Computed values

Crystal; Space group; System; Method; Ionization energy [eV]
Mg₂TeSe; Cm, #8; (113̄) slab, terminated by Mg₂TeSe over Mg₂TeSe, from the bulk band edges; HSE; 6.26
MgZn₃F₈; Cm, #8; (100) slab, terminated by F over Zn and 2 F, from the bulk band edges; HSE; 9.60
Ge₄TeSe₃; R3m, #160; (112̄0) slab, terminated by a half-occupied layer of Ge₂Se₂ over Ge₂TeSe, from the bulk band edges; r2SCAN+rVV10; 4.47
MgTiIrAl; F-43m; (110) surface, ending in MgTiIrAl over MgTiIrAl, from the bulk band edges; HSE; 4.24
MnV4Se8; F-43m; (111) surface, ending in Mn over Se, from the bulk band edges; HSE; 6.23
Ag₂GeO₃; P2₁2₁2₁, #19; (011) slab, terminated by Ag over a half-occupied layer of Ag and O, from the bulk band edges; r²SCAN; 4.83
Bi₃InSn₂Se₈; C2/m, #12; (100) slab, terminated by Sn over 2 Se, from the bulk band edges; HSE; 4.74
NiMnSe2; P-3m1; (10-10) surface, ending in Se over NiMn, from the bulk band edges; r²SCAN; 5.42